1. amorphous Al2O3 film surface with an areal OH density of 7.2/nm², reaction [C2H5S2]* + MoO2Cl2 → Cl* + [C2H5S2]MoO2Cl at a full inhibitor layer of 1,2-ethanedithiol (bound by ethanedithiol + OH* → C2H5S2* + H2O; 2.7 per nm²), less one molecule per cell,, 1.11 nm² cell, gas at 10 Pa: transition-state theory on HSE06-D3(BJ)//r²SCAN+rVV10 (remark: not checked against measurements; one patch of a glass that a learned potential made; the slab has a lower form; with estimated vibrations) Arrhenius activation energy at 400 °C, relative to the adsorbed state 0.81 eV, log10 of the rate constant from the adsorbed state in s⁻¹ at 400 °C 7.3, log10 kr (reverse reaction, kr in s⁻¹) at 400 °C 8.0, Arrhenius activation energy for desorption of the gaseous product at 400 °C 1.27 eV, log10(k_des/s⁻¹) of the gaseous product at 400 °C 10.7, log10 of the reaction probability at 400 °C -0.1
2. a-Si3N4 slab terminated by NH2 (4.3 nm⁻²) and NH (4.3 nm⁻²), reaction N-H* + HfCp2Me2 → N-Hf(C5H5)2Me* + CH4 (HfCp2Me2 = bis(cyclopentadienyl)dimethylhafnium) at a full inhibitor layer of acetic acid (bound by AcOH + NH2* → C2H3O2* + NH3; 4.3 per nm²), less one molecule per cell,, 1.16 nm² cell, gas at 10 Pa: transition-state theory on HSE06-D3(BJ)//r²SCAN+rVV10 (remark: not checked against measurements; its edge-sharing tetrahedra may be unusually reactive; one patch of a glass that a learned potential made; the slab has a lower form; with estimated vibrations) Arrhenius activation energy at 250 °C, relative to the adsorbed state 1.61 eV, log10 of the rate constant from the adsorbed state in s⁻¹ at 250 °C -4.9, log10 kr (reverse reaction, kr in s⁻¹) at 250 °C -10.7, log10(k_des/s⁻¹) of the gaseous product at 250 °C 13.0, log10 of the reaction probability at 250 °C -14.8
3. methyl-terminated amorphous SiO2 with residual OH (2.8 Si-CH3 and 1.4 OH per nm²), a model of SiOCH, reaction Ru(chd)(CO)3 → Ru(chd)(CO)2* + CO (Ru(chd)(CO)3 = tricarbonyl(1,3-cyclohexadiene)ruthenium), 1.45 nm² cell, gas at 10 Pa: transition-state theory on optB88-vdW//r²SCAN+rVV10 (remark: r2SCAN+rVV10 missed its lab check on sticking probabilities; one patch of a glass that a learned potential made; the slab may have a lower form; with estimated vibrations) Arrhenius activation energy at 250 °C, relative to the adsorbed state 1.48 eV, log10 of the rate constant from the adsorbed state in s⁻¹ at 250 °C -1.4, log10 kr (reverse reaction, kr in s⁻¹) at 250 °C 10.2, log10 of the reaction probability at 250 °C -12.6
4. amorphous HfO2 film surface with an areal OH density of 6.7/nm², reaction [C4H4N]* + HfCp(NMe2)3 → NMe2* + [C4H4N]Hf(C5H5)(NMe2)2 (HfCp(NMe2)3 = (cyclopentadienyl)tris(dimethylamido)hafnium) at a full inhibitor layer of pyrrole (bound by pyrrole + OH* → C4H4N* + H2O; 3.3 per nm²), less one molecule per cell,, 1.19 nm² cell, gas at 10 Pa: transition-state theory on ωB97M-V//r²SCAN+rVV10 (remark: not checked against measurements; from a constrained structure, not a true saddle; one patch of a glass that a learned potential made; with estimated vibrations) Arrhenius activation energy at 250 °C, relative to the adsorbed state 1.08 eV, log10 of the rate constant from the adsorbed state in s⁻¹ at 250 °C 0.0, log10 kr (reverse reaction, kr in s⁻¹) at 250 °C 3.2, log10 of the reaction probability at 250 °C -5.8
5. W (110), bare, reaction MoOF4 → MoF4* + O* at a full inhibitor layer of bis(dimethylamino)dimethylsilane (bound by SiMe2(NMe2)2 → SiC4H12N* + C2H6N*; 1.3 per nm²), 1.48 nm² cell, gas at 10 Pa: transition-state theory on r²SCAN+rVV10 (remark: not checked against measurements; from a constrained structure, not a true saddle; the top may be a constrained point on the way into the layer; with estimated vibrations) Arrhenius activation energy at 400 °C, relative to the adsorbed state 0.22 eV, base-10 logarithm of the Arrhenius A factor for reaction from the adsorbed precursor state in s⁻¹ at 400 °C 13.6, log10 of the rate constant from the adsorbed state in s⁻¹ at 400 °C 11.9, log10 kr (reverse reaction, kr in s⁻¹) at 400 °C -0.3, log10 of the reaction probability at 400 °C 0.0
6. Ru (0001), bare, reaction TiCl4 → TiCl3* + Cl* at a full inhibitor layer of aniline (bound by aniline → C6H6N* + ½ H2; 1.9 per nm²), 1.57 nm² cell, gas at 10 Pa: transition-state theory on r²SCAN+rVV10 (remark: not checked against measurements; with estimated vibrations) Arrhenius activation energy at 250 °C, relative to the adsorbed state 0.08 eV, base-10 logarithm of the Arrhenius A factor for reaction from the adsorbed precursor state in s⁻¹ at 250 °C 13.1, log10 of the rate constant from the adsorbed state in s⁻¹ at 250 °C 12.3, log10 kr (reverse reaction, kr in s⁻¹) at 250 °C 10.7, log10 of the forward turnover frequency in s⁻¹ at 250 °C, neglecting the reverse reaction 4.2
7. Pt (111), bare, reaction MoCl5 → MoCl4* + Cl* at a full inhibitor layer of bis(dimethylamino)dimethylsilane (bound by SiMe2(NMe2)2 → SiC6H17N2* + ½ H2; 1.2 per nm²), 1.67 nm² cell, gas at 10 Pa: transition-state theory on rev-vdW-DF2//r²SCAN+rVV10 (remark: not checked against measurements; its electronic state is in doubt; with estimated vibrations) Arrhenius activation energy at 400 °C, relative to the adsorbed state 0.22 eV, log10 of the rate constant from the adsorbed state in s⁻¹ at 400 °C 11.5, log10 kr (reverse reaction, kr in s⁻¹) at 400 °C 11.6, log10 of the forward turnover frequency in s⁻¹ at 400 °C, neglecting the reverse reaction 4.1